Simulation summary

Within r²SCAN with spin–orbit coupling, KMgS<sub>3</sub>Sc (P2<sub>1</sub>/m, no. 11) is found to have a valence-band spin splitting of 0.00 meV, a coefficient α of the SOC-induced valence-band spin splitting of 0.00 eV Å, a conduction band spin-splitting energy of 0.00 meV and a spin-splitting parameter α of the conduction band of 0.00 eV Å. N<sub>2</sub>OZr<sub>2</sub> (Pnma, no. 62) was studied in r²SCAN with spin–orbit coupling, where its valence-band spin splitting equals 0.00 meV, its coefficient α of the SOC-induced valence-band spin splitting equals 0.00 eV Å, its conduction band spin-splitting energy equals 0.00 meV and its spin-splitting parameter α of the conduction band equals 0.00 eV Å. Within r²SCAN with spin–orbit coupling, Rb4BeH6 (Cm) is found to have a valence-band spin splitting of 6 meV and a conduction band spin-splitting energy of 7 meV. BrCl<sub>3</sub>MgRb<sub>2</sub> (Immm, no. 71) was studied in r²SCAN with spin–orbit coupling, where its valence-band spin splitting equals 0.00 meV, its coefficient α of the SOC-induced valence-band spin splitting equals 0.00 eV Å, its conduction band spin-splitting energy equals 0.00 meV and its spin-splitting parameter α of the conduction band equals 0.00 eV Å. Within r²SCAN with spin–orbit coupling, As<sub>4</sub>CaMg<sub>5</sub> (P-3m1, no. 164) is found to have a valence-band spin splitting of 0.00 meV, a coefficient α of the SOC-induced valence-band spin splitting of 0.00 eV Å, a conduction band spin-splitting energy of 0.00 meV and a spin-splitting parameter α of the conduction band of 0.00 eV Å. Within r²SCAN with spin–orbit coupling, B<sub>2</sub>O<sub>6</sub>Tl<sub>2</sub>Zr (R-3m, no. 166) is found to have a valence-band spin splitting of 0.00 meV, a coefficient α of the SOC-induced valence-band spin splitting of 0.00 eV Å, a conduction band spin-splitting energy of 0.00 meV and a spin-splitting parameter α of the conduction band of 0.00 eV Å. Within r²SCAN with spin–orbit coupling, Cl<sub>6</sub>HgRbTl (P312, no. 149) is found to have a valence-band spin splitting of 3 meV and a conduction band spin-splitting energy of 0.00 meV. Ca<sub>2</sub>LuO<sub>6</sub>Sb (C2/m, no. 12) was studied in r²SCAN with spin–orbit coupling, where its valence-band spin splitting equals 0.00 meV, its coefficient α of the SOC-induced valence-band spin splitting equals 0.00 eV Å, its conduction band spin-splitting energy equals 0.00 meV and its spin-splitting parameter α of the conduction band equals 0.00 eV Å. Within r²SCAN with spin–orbit coupling, AlI<sub>6</sub>Sb (C2/m, no. 12) is found to have a valence-band spin splitting of 0.00 meV, a coefficient α of the SOC-induced valence-band spin splitting of 0.00 eV Å, a conduction band spin-splitting energy of 0.00 meV and a spin-splitting parameter α of the conduction band of 0.00 eV Å. PtS2 (R-3m) was studied in r²SCAN with spin–orbit coupling, where its valence-band spin splitting equals 0.00 meV, its coefficient α of the SOC-induced valence-band spin splitting equals 0.00 eV Å, its conduction band spin-splitting energy equals 0.00 meV and its spin-splitting parameter α of the conduction band equals 0.00 eV Å. Au<sub>2</sub>Cs<sub>3</sub>H<sub>6</sub>K (P-3m1, no. 164) was studied in r²SCAN with spin–orbit coupling, where its valence-band spin splitting equals 0.00 meV, its coefficient α of the SOC-induced valence-band spin splitting equals 0.00 eV Å, its conduction band spin-splitting energy equals 0.00 meV and its spin-splitting parameter α of the conduction band equals 0.00 eV Å. B<sub>2</sub>O<sub>6</sub>W (C2/m, no. 12) was studied in r²SCAN with spin–orbit coupling, where its valence-band spin splitting equals 0.00 meV, its coefficient α of the SOC-induced valence-band spin splitting equals 0.00 eV Å, its conduction band spin-splitting energy equals 0.00 meV and its spin-splitting parameter α of the conduction band equals 0.00 eV Å. Within r²SCAN with spin–orbit coupling, Sr5P3H (P63/mcm) is found to have a valence-band spin splitting of 0.00 meV, a coefficient α of the SOC-induced valence-band spin splitting of 0.00 eV Å, a conduction band spin-splitting energy of 0.00 meV and a spin-splitting parameter α of the conduction band of 0.00 eV Å. Within r²SCAN with spin–orbit coupling, AuBr<sub>4</sub>Cs<sub>5</sub> (I4/mmm, no. 139) is found to have a valence-band spin splitting of 0.00 meV, a coefficient α of the SOC-induced valence-band spin splitting of 0.00 eV Å, a conduction band spin-splitting energy of 0.00 meV and a spin-splitting parameter α of the conduction band of 0.00 eV Å. RbLiCeCl6 (P-31c) was studied in r²SCAN with spin–orbit coupling, where its valence-band spin splitting equals 0.00 meV, its coefficient α of the SOC-induced valence-band spin splitting equals 0.00 eV Å, its conduction band spin-splitting energy equals 0.00 meV and its spin-splitting parameter α of the conduction band equals 0.00 eV Å. Within r²SCAN with spin–orbit coupling, RbCdGeP2 (P-1) is found to have a valence-band spin splitting of 0.00 meV, a coefficient α of the SOC-induced valence-band spin splitting of 0.00 eV Å, a conduction band spin-splitting energy of 0.00 meV and a spin-splitting parameter α of the conduction band of 0.00 eV Å. C<sub>6</sub>H<sub>6</sub>CaCl<sub>2</sub>N<sub>2</sub>O (Pc, no. 7) was studied in r²SCAN with spin–orbit coupling, where its valence-band spin splitting equals 5 meV, its coefficient α of the SOC-induced valence-band spin splitting equals 0.06 eV Å and its conduction band spin-splitting energy equals 0.00 meV. Within r²SCAN with spin–orbit coupling, Cs2PbCd2Se4 (C2/m) is found to have a valence-band spin splitting of 0.00 meV, a coefficient α of the SOC-induced valence-band spin splitting of 0.00 eV Å, a conduction band spin-splitting energy of 0.00 meV and a spin-splitting parameter α of the conduction band of 0.00 eV Å. Within r²SCAN with spin–orbit coupling, I<sub>4</sub>LiO<sub>12</sub>Tl (P-1, no. 2) is found to have a valence-band spin splitting of 0.00 meV, a coefficient α of the SOC-induced valence-band spin splitting of 0.00 eV Å, a conduction band spin-splitting energy of 0.00 meV and a spin-splitting parameter α of the conduction band of 0.00 eV Å. AgK<sub>2</sub>S<sub>4</sub>V (Fddd, no. 70) was studied in r²SCAN with spin–orbit coupling, where its valence-band spin splitting equals 0.00 meV, its coefficient α of the SOC-induced valence-band spin splitting equals 0.00 eV Å, its conduction band spin-splitting energy equals 0.00 meV and its spin-splitting parameter α of the conduction band equals 0.00 eV Å. AcSCl (P21/c) was studied in r²SCAN with spin–orbit coupling, where its valence-band spin splitting equals 0.00 meV, its coefficient α of the SOC-induced valence-band spin splitting equals 0.00 eV Å, its conduction band spin-splitting energy equals 0.00 meV and its spin-splitting parameter α of the conduction band equals 0.00 eV Å. Within r²SCAN with spin–orbit coupling, Mg(H2PO4)2·4H2O (P-1) is found to have a valence-band spin splitting of 0.00 meV, a coefficient α of the SOC-induced valence-band spin splitting of 0.00 eV Å, a conduction band spin-splitting energy of 0.00 meV and a spin-splitting parameter α of the conduction band of 0.00 eV Å. Within r²SCAN with spin–orbit coupling, ReSSe (P-1, no. 2) is found to have a valence-band spin splitting of 0.00 meV, a coefficient α of the SOC-induced valence-band spin splitting of 0.00 eV Å, a conduction band spin-splitting energy of 0.00 meV and a spin-splitting parameter α of the conduction band of 0.00 eV Å. AtLi<sub>2</sub>O<sub>6</sub>Y (R-3, no. 148) was studied in r²SCAN with spin–orbit coupling, where its valence-band spin splitting equals 0.00 meV, its coefficient α of the SOC-induced valence-band spin splitting equals 0.00 eV Å, its conduction band spin-splitting energy equals 0.00 meV and its spin-splitting parameter α of the conduction band equals 0.00 eV Å. C<sub>12</sub>H<sub>8</sub>N<sub>2</sub>O<sub>4</sub>S<sub>3</sub> (P2<sub>1</sub>2<sub>1</sub>2, no. 18) was studied in r²SCAN with spin–orbit coupling, where its valence-band spin splitting equals 17 meV, its coefficient α of the SOC-induced valence-band spin splitting equals 0.13 eV Å and its conduction band spin-splitting energy equals 0.00 meV. Within r²SCAN with spin–orbit coupling, C4H7N5O2 (P21/c) is found to have a valence-band spin splitting of 0.00 meV, a coefficient α of the SOC-induced valence-band spin splitting of 0.00 eV Å, a conduction band spin-splitting energy of 0.00 meV and a spin-splitting parameter α of the conduction band of 0.00 eV Å. FO<sub>2</sub>V (P1, no. 1) was studied in r²SCAN with spin–orbit coupling, where its valence-band spin splitting equals 0.00 meV and its conduction band spin-splitting energy equals 15 meV. Within r²SCAN with spin–orbit coupling, Ba2InAlO5 (P63/mmc) is found to have a valence-band spin splitting of 0.00 meV, a coefficient α of the SOC-induced valence-band spin splitting of 0.00 eV Å, a conduction band spin-splitting energy of 0.00 meV and a spin-splitting parameter α of the conduction band of 0.00 eV Å. Bi<sub>2</sub>Na<sub>3</sub>PSr<sub>3</sub> (P-62m, no. 189) was studied in r²SCAN with spin–orbit coupling, where its valence-band spin splitting equals 0.00 meV and its conduction band spin-splitting energy equals 0.00 meV. LiVO2F2 (P21/m) was studied in r²SCAN with spin–orbit coupling, where its valence-band spin splitting equals 0.00 meV, its coefficient α of the SOC-induced valence-band spin splitting equals 0.00 eV Å, its conduction band spin-splitting energy equals 0.00 meV and its spin-splitting parameter α of the conduction band equals 0.00 eV Å. Within r²SCAN with spin–orbit coupling, KNaV2O6 (C2/c) is found to have a valence-band spin splitting of 0.00 meV, a coefficient α of the SOC-induced valence-band spin splitting of 0.00 eV Å, a conduction band spin-splitting energy of 0.00 meV and a spin-splitting parameter α of the conduction band of 0.00 eV Å. Within r²SCAN with spin–orbit coupling, K<sub>3</sub>NaSn<sub>2</sub>Zn<sub>2</sub> (Pm, no. 6) is found to have a valence-band spin splitting of 0.00 meV and a conduction band spin-splitting energy of 12 meV.